GaInNAs [R3m, rhombohedral]; N12 (remark: without LO-TO splitting); highest zone-center phonon frequency 556 cm⁻¹
CdScRbBr6 [P312, trigonal]; r²SCAN; lowest optical phonon at the zone centre (negative if imaginary) 34.59 cm⁻¹; mean electronic relative permittivity 3.064; long-wavelength refractive index (mean over directions) 1.751; birefringence (extraordinary less ordinary index) -0.161